First-principles data

- CsLaO2 (#194): r2SCAN+D4 E_form -2.85 eV/atom
- aluminum orthoniobate (#216): DFT (r2SCAN) atomic volume 23.6 Å³ per atom